Crystal; System; Method; Result
Si; substitutional aluminum impurity neighboring a cobalt interstitial defect (Al_Si–Co_i), charge 0, spin 1, about C3v symmetry, nucleus: Co with 1 Al at 2.42 Å and 9 Si at 2.47 to 2.77 Å, part of the defect and with the most spin; HSE06 hybrid DFT; "Voronoi spin population of the atom 1.795 electrons; local s-channel spin population (PAW-sphere projection) 0.008 electrons; p contribution to the site's PAW-sphere spin magnetisation 0.008 electrons; d-projected spin magnetization within the atom's PAW sphere 1.788 electrons"
4H-SiC; boron incorporated on the silicon sublattice neighboring oxygen incorporated on the carbon sublattice (B_Si–O_C), 4H polytype, charge 0, spin 1/2, on the hexagonal site of C and the quasi-cubic site of Si, about Cs symmetry, nucleus: Si with 4 C at 1.88 to 1.90 Å, 3.06 Å from the atom with the most spin, mean of 2 alike; HSE06 hybrid DFT; "Voronoi spin population of the atom 0.022 electrons; local s-channel spin population (PAW-sphere projection) 0.004 electrons; p contribution to the site's PAW-sphere spin magnetisation 0.006 electrons; d-projected spin magnetization within the atom's PAW sphere 0.002 electrons"
β-Si3N4; tantalum incorporated on the silicon sublattice (Ta_Si), charge 0, spin 1/2, about Cs symmetry, nucleus: Si with 4 N at 1.69 to 1.77 Å, 2.97 Å from the atom with the most spin; PBEsol on HSE06 geometries; Voronoi spin population of the atom 0.014 electrons
baddeleyite-type HfO2; ruthenium interstitial defect (Ru_i), charge +1, spin 1/2, about Ci symmetry, nucleus: Hf with 7 O at 2.07 to 2.26 Å and 1 Ru at 2.52 Å, 2.52 Å from the atom with the most spin, mean of 2 alike; r2SCAN on HSE06 geometries; Voronoi spin population of the atom -0.004 electrons